First-principles data

non-crystalline InGaZnO4 formed by cooling at 3 kelvin per picosecond, O atom (of a hydroxyl; neighbours Zn at 2.05 Å (which has 5 O), Zn at 2.08 Å (5 O), In at 2.34 Å (5 O); H at 0.973 Å; 0.97 Å from the defect) at interstitial H (charge +1; as a hydroxyl; nearest metals Zn at 2.5 Å, Zn at 2.6 Å, In at 2.7 Å, Zn at 2.9 Å and Zn at 3.0 Å), smeared by 1 eV, energy axis anchored to the peak position measured for ZnO by r2SCAN with a full core hole (remark: such values missed their lab check; a learned potential made the glass) => O K-edge onset energy (σ = 0.25 Mb) 533.34 eV, center of mass of the O K-edge XAS spectrum between 528 and 548 eV 539.18 eV, O K-edge XANES peak energy (peak 1 of 2) 536.5 eV, O K-edge XAS peak position (peak 2 of 2) 544.4 eV